Computed values

Q: What does TASK give for an interstitial H atom near the interface of a SiO2 layer on Si(110) (0.0 Å from interface 2 into the Si, q = +1: bonded to 1 O, q = -1: bonded to 1 Si) (remark: one site in one model; a metastable level in HSE06; a charge may be bound only by the small cell; its depth differs with its charge; the same calculation in HSE06 missed its lab check)?
A: The (+1/0) charge transition level above the Si VBM is 0.64 eV.